Computed values

| Compound | Space group | Case | Method | Remark | Result |
|---|---|---|---|---|---|
| 4H-carborundum | - | Ag$_\text{Si}$, polytype 4H, site Si(h), charge state 0, 3 unpaired e⁻, defect conc. 1E20/cm³ | PBEsol (partly with r²SCAN force constants) + T-matrix and Boltzmann transport | the same calculation in r2SCAN missed its lab check; leaves out scattering by the defect's spin or reorientation; from a small supercell, whose images affect the defect strongly | ⟨τ$_{ph}$-def⁻¹⟩ at 2 THz (IFC perturbation only) 0.23 ns⁻¹; ⟨τ$_{ph}$-def⁻¹⟩ at 3 THz (IFC perturbation only) 1.3 ns⁻¹; ⟨τ$_{ph}$-def⁻¹⟩ at 4 THz (IFC perturbation only) 5.1 ns⁻¹; ⟨τ$_{ph}$-def⁻¹⟩ at 6 THz (IFC perturbation only) 120 ns⁻¹; ⟨τ$_{ph}$-def⁻¹⟩ at 8 THz (IFC perturbation only) 110 ns⁻¹; ⟨τ$_{ph}$-def⁻¹⟩ at 12 THz (IFC perturbation only) 88 ns⁻¹ |
| aluminium nitride (AlN) | - | Co$_\text{Al}$, charge state -1, 3 unpaired electrons, free-carrier scattering neglected, defect concentration 1 × 10²⁰ cm⁻³ | r²SCAN + T-matrix and Boltzmann transport | this method missed its lab check on dopants that give free carriers; the defect's scattering is probably a little low; leaves out scattering by the defect's spin or reorientation | ⟨τ$_{ph}$-def⁻¹⟩ at 2 THz (IFC perturbation only) 0.15 ns⁻¹; ⟨τ$_{ph}$-def⁻¹⟩ at 3 THz (IFC perturbation only) 0.77 ns⁻¹; ⟨τ$_{ph}$-def⁻¹⟩ at 4 THz (IFC perturbation only) 2.7 ns⁻¹; ⟨τ$_{ph}$-def⁻¹⟩ at 6 THz (IFC perturbation only) 44 ns⁻¹; ⟨τ$_{ph}$-def⁻¹⟩ at 8 THz (IFC perturbation only) 78 ns⁻¹; ⟨τ$_{ph}$-def⁻¹⟩ at 12 THz (IFC perturbation only) 65 ns⁻¹ |
| rutile SnO2 | P42/mnm | Y on Sn's site, charge -1, no free-carrier scattering, 1e20 defects/cm³ | r²SCAN + T-matrix and Boltzmann transport | this method missed its lab check on dopants that give free carriers; the defect's scattering is probably a little low | ⟨τ$_{ph}$-def⁻¹⟩ at 1.5 THz (IFC perturbation only) 0.73 ns⁻¹; ⟨τ$_{ph}$-def⁻¹⟩ at 2 THz (IFC perturbation only) 20 ns⁻¹; ⟨τ$_{ph}$-def⁻¹⟩ at 3 THz (IFC perturbation only) 37 ns⁻¹; ⟨τ$_{ph}$-def⁻¹⟩ at 4 THz (IFC perturbation only) 36 ns⁻¹; ⟨τ$_{ph}$-def⁻¹⟩ at 6 THz (IFC perturbation only) 53 ns⁻¹; ⟨τ$_{ph}$-def⁻¹⟩ at 8 THz (IFC perturbation only) 59 ns⁻¹ |
| gallium monoarsenide (GaAs) | - | Cl$_\text{As}$, defects of charge +2 at 1 × 10²⁰ cm⁻³, no scattering by free electrons or holes | PBEsol (partly with r²SCAN force constants) + T-matrix and Boltzmann transport | the same calculation in r2SCAN missed its lab check on dopants that give free carriers; the defect's scattering is probably a little low | ⟨τ$_{ph}$-def⁻¹⟩ at 0.5 THz (IFC perturbation only) 0.16 ns⁻¹; ⟨τ$_{ph}$-def⁻¹⟩ at 1 THz (IFC perturbation only) 3.8 ns⁻¹; ⟨τ$_{ph}$-def⁻¹⟩ at 1.5 THz (IFC perturbation only) 79 ns⁻¹; ⟨τ$_{ph}$-def⁻¹⟩ at 2 THz (IFC perturbation only) 31 ns⁻¹; ⟨τ$_{ph}$-def⁻¹⟩ at 3 THz (IFC perturbation only) 25 ns⁻¹; ⟨τ$_{ph}$-def⁻¹⟩ at 4 THz (IFC perturbation only) 110 ns⁻¹ |
| aluminium arsenide (AlAs) | - | Ni$_\text{i}$, charge q = 0, n$_{def}$ = 1×10²⁰ cm⁻³ | HSE06 (partly with r²SCAN force constants) + T-matrix and Boltzmann transport | the same calculation in r2SCAN missed its lab check; rough, as an atom is too loosely held to be harmonic | ⟨τ$_{ph}$-def⁻¹⟩ at 0.5 THz (IFC perturbation only) 0.0055 ns⁻¹; ⟨τ$_{ph}$-def⁻¹⟩ at 1 THz (IFC perturbation only) 0.11 ns⁻¹; ⟨τ$_{ph}$-def⁻¹⟩ at 1.5 THz (IFC perturbation only) 0.90 ns⁻¹; ⟨τ$_{ph}$-def⁻¹⟩ at 2 THz (IFC perturbation only) 7.5 ns⁻¹; ⟨τ$_{ph}$-def⁻¹⟩ at 3 THz (IFC perturbation only) 52 ns⁻¹; ⟨τ$_{ph}$-def⁻¹⟩ at 4 THz (IFC perturbation only) 39 ns⁻¹ |
| elemental silicon (Si) | - | vanadium interstitial, charge state +2, 3 unpaired electrons, free-carrier scattering neglected, defect concentration 1 × 10²⁰ cm⁻³ | HSE06 (partly with r²SCAN force constants) + T-matrix and Boltzmann transport | the same calculation in r2SCAN missed its lab check on dopants that give free carriers; leaves out scattering by the defect's spin or reorientation | ⟨τ$_{ph}$-def⁻¹⟩ at 1 THz (IFC perturbation only) 0.017 ns⁻¹; ⟨τ$_{ph}$-def⁻¹⟩ at 1.5 THz (IFC perturbation only) 0.095 ns⁻¹; ⟨τ$_{ph}$-def⁻¹⟩ at 2 THz (IFC perturbation only) 0.36 ns⁻¹; ⟨τ$_{ph}$-def⁻¹⟩ at 3 THz (IFC perturbation only) 4.0 ns⁻¹; ⟨τ$_{ph}$-def⁻¹⟩ at 4 THz (IFC perturbation only) 46 ns⁻¹; ⟨τ$_{ph}$-def⁻¹⟩ at 6 THz (IFC perturbation only) 110 ns⁻¹ |
| gallium monophosphide (GaP) | - | Zr$_\text{Ga}$, defects of charge +1 at 1 × 10²⁰ cm⁻³, no scattering by free electrons or holes | PBEsol (partly with r²SCAN force constants) + T-matrix and Boltzmann transport | the same calculation in r2SCAN missed its lab check on dopants that give free carriers; the defect's scattering is probably a little low; from a small supercell, whose images affect the defect strongly | ⟨τ$_{ph}$-def⁻¹⟩ at 0.5 THz (IFC perturbation only) 0.054 ns⁻¹; ⟨τ$_{ph}$-def⁻¹⟩ at 1 THz (IFC perturbation only) 1.1 ns⁻¹; ⟨τ$_{ph}$-def⁻¹⟩ at 1.5 THz (IFC perturbation only) 8.5 ns⁻¹; ⟨τ$_{ph}$-def⁻¹⟩ at 2 THz (IFC perturbation only) 60 ns⁻¹; ⟨τ$_{ph}$-def⁻¹⟩ at 3 THz (IFC perturbation only) 63 ns⁻¹ |
| IGZO (ZnInGaO$_4$) | R3m | Be$_\text{Ga}$, ordered approximant, net defect charge -1 e, 1×10²⁶ defects/m³, e-ph scattering omitted | r²SCAN + T-matrix and Boltzmann transport | this method missed its lab check on dopants that give free carriers; the defect's scattering is probably a little low; the real, disordered material conducts heat much less well | ⟨τ$_{ph}$-def⁻¹⟩ at 0.5 THz (IFC perturbation only) 0.020 ns⁻¹; ⟨τ$_{ph}$-def⁻¹⟩ at 1 THz (IFC perturbation only) 0.26 ns⁻¹; ⟨τ$_{ph}$-def⁻¹⟩ at 1.5 THz (IFC perturbation only) 1.4 ns⁻¹; ⟨τ$_{ph}$-def⁻¹⟩ at 2 THz (IFC perturbation only) 6.0 ns⁻¹; ⟨τ$_{ph}$-def⁻¹⟩ at 3 THz (IFC perturbation only) 47 ns⁻¹; ⟨τ$_{ph}$-def⁻¹⟩ at 4 THz (IFC perturbation only) 75 ns⁻¹ |
| zinc-blende GeSi | F-43m | interstitial Cu, ordered model, charge +1, no free-carrier scattering, 1e20 defects/cm³ | PBEsol (partly with r²SCAN force constants) + T-matrix and Boltzmann transport | the same calculation in r2SCAN missed its lab check on dopants that give free carriers; the real, disordered material conducts heat much less well | ⟨τ$_{ph}$-def⁻¹⟩ at 0.5 THz (IFC perturbation only) 0.0074 ns⁻¹; ⟨τ$_{ph}$-def⁻¹⟩ at 1 THz (IFC perturbation only) 0.15 ns⁻¹; ⟨τ$_{ph}$-def⁻¹⟩ at 1.5 THz (IFC perturbation only) 1.4 ns⁻¹; ⟨τ$_{ph}$-def⁻¹⟩ at 2 THz (IFC perturbation only) 52 ns⁻¹; ⟨τ$_{ph}$-def⁻¹⟩ at 3 THz (IFC perturbation only) 27 ns⁻¹; ⟨τ$_{ph}$-def⁻¹⟩ at 4 THz (IFC perturbation only) 19 ns⁻¹ |
| cubic diamond (carbon) | - | Li$_\text{i}$, defects of charge -1 at 1 × 10²⁰ cm⁻³, no scattering by free electrons or holes | HSE06 (partly with r²SCAN force constants) + T-matrix and Boltzmann transport | the same calculation in r2SCAN missed its lab check on dopants that give free carriers; from a small supercell, whose images affect the defect strongly | ⟨τ$_{ph}$-def⁻¹⟩ at 4 THz (IFC perturbation only) 0.19 ns⁻¹; ⟨τ$_{ph}$-def⁻¹⟩ at 6 THz (IFC perturbation only) 1.1 ns⁻¹; ⟨τ$_{ph}$-def⁻¹⟩ at 8 THz (IFC perturbation only) 3.8 ns⁻¹; ⟨τ$_{ph}$-def⁻¹⟩ at 12 THz (IFC perturbation only) 29 ns⁻¹; ⟨τ$_{ph}$-def⁻¹⟩ at 16 THz (IFC perturbation only) 100 ns⁻¹; ⟨τ$_{ph}$-def⁻¹⟩ at 24 THz (IFC perturbation only) 100 ns⁻¹ |
| cubic boron monoarsenide | F$\bar{4}$3m | S$_\text{As}$, defects of charge +1 at 1 × 10²⁰ cm⁻³, no scattering by free electrons or holes | PBEsol (partly with r²SCAN force constants) + T-matrix and Boltzmann transport | the same calculation in r2SCAN missed its lab check on dopants that give free carriers | ⟨τ$_{ph}$-def⁻¹⟩ at 1.5 THz (IFC perturbation only) 0.0086 ns⁻¹; ⟨τ$_{ph}$-def⁻¹⟩ at 2 THz (IFC perturbation only) 0.025 ns⁻¹; ⟨τ$_{ph}$-def⁻¹⟩ at 3 THz (IFC perturbation only) 0.12 ns⁻¹; ⟨τ$_{ph}$-def⁻¹⟩ at 4 THz (IFC perturbation only) 1.0 ns⁻¹; ⟨τ$_{ph}$-def⁻¹⟩ at 6 THz (IFC perturbation only) 4.6 ns⁻¹; ⟨τ$_{ph}$-def⁻¹⟩ at 8 THz (IFC perturbation only) 29 ns⁻¹ |
| gallium mononitride (GaN) | - | B$_\text{i}$, defects of charge +3 at 1 × 10²⁰ cm⁻³, no scattering by free electrons or holes | HSE06 (partly with r²SCAN force constants) + T-matrix and Boltzmann transport | the same calculation in r2SCAN missed its lab check on dopants that give free carriers; the defect's scattering is probably a little low; from a small supercell, whose images affect the defect strongly | ⟨τ$_{ph}$-def⁻¹⟩ at 1 THz (IFC perturbation only) 0.49 ns⁻¹; ⟨τ$_{ph}$-def⁻¹⟩ at 1.5 THz (IFC perturbation only) 4.8 ns⁻¹; ⟨τ$_{ph}$-def⁻¹⟩ at 2 THz (IFC perturbation only) 73 ns⁻¹; ⟨τ$_{ph}$-def⁻¹⟩ at 3 THz (IFC perturbation only) 110 ns⁻¹; ⟨τ$_{ph}$-def⁻¹⟩ at 4 THz (IFC perturbation only) 92 ns⁻¹; ⟨τ$_{ph}$-def⁻¹⟩ at 6 THz (IFC perturbation only) 130 ns⁻¹ |
| β-gallium sesquioxide | C2/m | N$_\text{O}$, 3-coordinated O site shared by two Ga tetrahedra, net charge +1, nitrogen shifted off the lattice site, phonon–carrier scattering omitted, N$_{defect}$ = 1×10^20 cm^-3 | PBEsol (partly with r²SCAN force constants) + T-matrix and Boltzmann transport | the same calculation in r2SCAN missed its lab check on dopants that give free carriers; the defect's scattering is probably a little low | ⟨τ$_{ph}$-def⁻¹⟩ at 1.5 THz (IFC perturbation only) 1.0 ns⁻¹; ⟨τ$_{ph}$-def⁻¹⟩ at 2 THz (IFC perturbation only) 5.4 ns⁻¹; ⟨τ$_{ph}$-def⁻¹⟩ at 3 THz (IFC perturbation only) 23 ns⁻¹; ⟨τ$_{ph}$-def⁻¹⟩ at 4 THz (IFC perturbation only) 68 ns⁻¹; ⟨τ$_{ph}$-def⁻¹⟩ at 6 THz (IFC perturbation only) 87 ns⁻¹ |
| zinc-blende boron nitride | - | Ni$_\text{i}$, charge q = 0, n$_{def}$ = 1×10²⁰ cm⁻³ | PBEsol (partly with r²SCAN force constants) + T-matrix and Boltzmann transport | the same calculation in r2SCAN missed its lab check; rough, as a distortion around the defect is nearly unstable | ⟨τ$_{ph}$-def⁻¹⟩ at 3 THz (IFC perturbation only) 14 ns⁻¹; ⟨τ$_{ph}$-def⁻¹⟩ at 4 THz (IFC perturbation only) 110 ns⁻¹; ⟨τ$_{ph}$-def⁻¹⟩ at 6 THz (IFC perturbation only) 400 ns⁻¹; ⟨τ$_{ph}$-def⁻¹⟩ at 8 THz (IFC perturbation only) 230 ns⁻¹; ⟨τ$_{ph}$-def⁻¹⟩ at 12 THz (IFC perturbation only) 160 ns⁻¹; ⟨τ$_{ph}$-def⁻¹⟩ at 16 THz (IFC perturbation only) 150 ns⁻¹ |
| α-aluminum(III) oxide | - | Be$_\text{Al}$, 1E20 defects/cm3 of charge +3, Be relaxes away from the ideal site, phonon scattering by carriers not included | HSE06 (partly with r²SCAN force constants) + T-matrix and Boltzmann transport | the same calculation in r2SCAN missed its lab check on dopants that give free carriers; the defect's scattering is probably a little low | ⟨τ$_{ph}$-def⁻¹⟩ at 2 THz (IFC perturbation only) 1.8 ns⁻¹; ⟨τ$_{ph}$-def⁻¹⟩ at 3 THz (IFC perturbation only) 9.7 ns⁻¹; ⟨τ$_{ph}$-def⁻¹⟩ at 4 THz (IFC perturbation only) 47 ns⁻¹; ⟨τ$_{ph}$-def⁻¹⟩ at 6 THz (IFC perturbation only) 160 ns⁻¹; ⟨τ$_{ph}$-def⁻¹⟩ at 8 THz (IFC perturbation only) 220 ns⁻¹; ⟨τ$_{ph}$-def⁻¹⟩ at 12 THz (IFC perturbation only) 240 ns⁻¹ |
| wurtzite BeO | P63mc | Ge on Be's site, neutral, 1e20 defects/cm³ | r²SCAN + T-matrix and Boltzmann transport | this method missed its lab check | ⟨τ$_{ph}$-def⁻¹⟩ at 3 THz (IFC perturbation only) 16 ns⁻¹; ⟨τ$_{ph}$-def⁻¹⟩ at 4 THz (IFC perturbation only) 230 ns⁻¹; ⟨τ$_{ph}$-def⁻¹⟩ at 6 THz (IFC perturbation only) 140 ns⁻¹; ⟨τ$_{ph}$-def⁻¹⟩ at 8 THz (IFC perturbation only) 110 ns⁻¹; ⟨τ$_{ph}$-def⁻¹⟩ at 12 THz (IFC perturbation only) 130 ns⁻¹; ⟨τ$_{ph}$-def⁻¹⟩ at 16 THz (IFC perturbation only) 150 ns⁻¹ |
| zinc monoxide (ZnO) | - | Ni$_\text{Zn}$, charge state +1, 3 unpaired electrons, free-carrier scattering neglected, defect concentration 1 × 10²⁰ cm⁻³ | r²SCAN + T-matrix and Boltzmann transport | this method missed its lab check on dopants that give free carriers; the defect's scattering is probably a little low; leaves out scattering by the defect's spin or reorientation | ⟨τ$_{ph}$-def⁻¹⟩ at 1.5 THz (IFC perturbation only) 0.40 ns⁻¹; ⟨τ$_{ph}$-def⁻¹⟩ at 2 THz (IFC perturbation only) 1.1 ns⁻¹; ⟨τ$_{ph}$-def⁻¹⟩ at 3 THz (IFC perturbation only) 10 ns⁻¹; ⟨τ$_{ph}$-def⁻¹⟩ at 4 THz (IFC perturbation only) 13 ns⁻¹ |
| β-Si3N4 | P63/m | V on Si's site, charge -1, 2 unpaired electrons, no free-carrier scattering, 1e20 defects/cm³ | PBEsol (partly with r²SCAN force constants) + T-matrix and Boltzmann transport | the same calculation in r2SCAN missed its lab check on dopants that give free carriers; the defect's scattering is probably a little low; leaves out scattering by the defect's spin or reorientation; this method makes the pure crystal's conductivity far too high | ⟨τ$_{ph}$-def⁻¹⟩ at 2 THz (IFC perturbation only) 1.4 ns⁻¹; ⟨τ$_{ph}$-def⁻¹⟩ at 3 THz (IFC perturbation only) 16 ns⁻¹; ⟨τ$_{ph}$-def⁻¹⟩ at 4 THz (IFC perturbation only) 32 ns⁻¹; ⟨τ$_{ph}$-def⁻¹⟩ at 6 THz (IFC perturbation only) 190 ns⁻¹; ⟨τ$_{ph}$-def⁻¹⟩ at 8 THz (IFC perturbation only) 150 ns⁻¹; ⟨τ$_{ph}$-def⁻¹⟩ at 12 THz (IFC perturbation only) 95 ns⁻¹ |
| indium monophosphide (InP) | - | Cd$_\text{In}$, defects of charge -1 at 1 × 10²⁰ cm⁻³, no scattering by free electrons or holes | PBEsol (partly with r²SCAN force constants) + T-matrix and Boltzmann transport | the same calculation in r2SCAN missed its lab check on dopants that give free carriers; the defect's scattering is probably a little low | ⟨τ$_{ph}$-def⁻¹⟩ at 0.5 THz (IFC perturbation only) 0.0077 ns⁻¹; ⟨τ$_{ph}$-def⁻¹⟩ at 1 THz (IFC perturbation only) 0.24 ns⁻¹; ⟨τ$_{ph}$-def⁻¹⟩ at 1.5 THz (IFC perturbation only) 7.1 ns⁻¹; ⟨τ$_{ph}$-def⁻¹⟩ at 2 THz (IFC perturbation only) 18 ns⁻¹; ⟨τ$_{ph}$-def⁻¹⟩ at 3 THz (IFC perturbation only) 1.1 ns⁻¹ |
| magnesium monoxide (MgO) | - | Na$_\text{Mg}$, defects of charge -1 at 1 × 10²⁰ cm⁻³, no scattering by free electrons or holes | HSE06 (partly with r²SCAN force constants) + T-matrix and Boltzmann transport | the same calculation in r2SCAN missed its lab check on dopants that give free carriers; the defect's scattering is probably a little low | ⟨τ$_{ph}$-def⁻¹⟩ at 2 THz (IFC perturbation only) 0.047 ns⁻¹; ⟨τ$_{ph}$-def⁻¹⟩ at 3 THz (IFC perturbation only) 0.27 ns⁻¹; ⟨τ$_{ph}$-def⁻¹⟩ at 4 THz (IFC perturbation only) 0.90 ns⁻¹; ⟨τ$_{ph}$-def⁻¹⟩ at 6 THz (IFC perturbation only) 5.3 ns⁻¹; ⟨τ$_{ph}$-def⁻¹⟩ at 8 THz (IFC perturbation only) 40 ns⁻¹; ⟨τ$_{ph}$-def⁻¹⟩ at 12 THz (IFC perturbation only) 82 ns⁻¹ |
| bixbyite indium(III) oxide | Ia-3 | erbium substituting for indium, C2 site of the In sublattice, no net charge, 1x10^20 defects per cm^3 | r²SCAN + T-matrix and Boltzmann transport | this method missed its lab check | ⟨τ$_{ph}$-def⁻¹⟩ at 0.5 THz (IFC perturbation only) 0.0017 ns⁻¹; ⟨τ$_{ph}$-def⁻¹⟩ at 1 THz (IFC perturbation only) 0.026 ns⁻¹; ⟨τ$_{ph}$-def⁻¹⟩ at 1.5 THz (IFC perturbation only) 0.14 ns⁻¹; ⟨τ$_{ph}$-def⁻¹⟩ at 2 THz (IFC perturbation only) 0.53 ns⁻¹; ⟨τ$_{ph}$-def⁻¹⟩ at 3 THz (IFC perturbation only) 3.4 ns⁻¹; ⟨τ$_{ph}$-def⁻¹⟩ at 4 THz (IFC perturbation only) 3.9 ns⁻¹ |
| zinc-blende InAs | F-43m | Si on As's site, charge -1, no free-carrier scattering, 1e20 defects/cm³ | PBEsol (partly with r²SCAN force constants) + T-matrix and Boltzmann transport | the same calculation in r2SCAN missed its lab check on dopants that give free carriers; the defect's scattering is probably a little low; the host's gap nearly or wholly closes in this functional | ⟨τ$_{ph}$-def⁻¹⟩ at 0.5 THz (IFC perturbation only) 0.0098 ns⁻¹; ⟨τ$_{ph}$-def⁻¹⟩ at 1 THz (IFC perturbation only) 0.66 ns⁻¹; ⟨τ$_{ph}$-def⁻¹⟩ at 1.5 THz (IFC perturbation only) 18 ns⁻¹; ⟨τ$_{ph}$-def⁻¹⟩ at 2 THz (IFC perturbation only) 9.5 ns⁻¹ |
| indium mononitride (InN) | - | H$_\text{N}$, defects of charge +2 at 1 × 10²⁰ cm⁻³, no scattering by free electrons or holes | HSE06 (partly with r²SCAN force constants) + T-matrix and Boltzmann transport | the same calculation in r2SCAN missed its lab check on dopants that give free carriers; the defect's scattering is probably a little low; rough, as an atom is too loosely held to be harmonic | ⟨τ$_{ph}$-def⁻¹⟩ at 0.5 THz (IFC perturbation only) 0.054 ns⁻¹; ⟨τ$_{ph}$-def⁻¹⟩ at 1 THz (IFC perturbation only) 2.8 ns⁻¹; ⟨τ$_{ph}$-def⁻¹⟩ at 1.5 THz (IFC perturbation only) 270 ns⁻¹; ⟨τ$_{ph}$-def⁻¹⟩ at 2 THz (IFC perturbation only) 34 ns⁻¹; ⟨τ$_{ph}$-def⁻¹⟩ at 3 THz (IFC perturbation only) 58 ns⁻¹; ⟨τ$_{ph}$-def⁻¹⟩ at 4 THz (IFC perturbation only) 69 ns⁻¹ |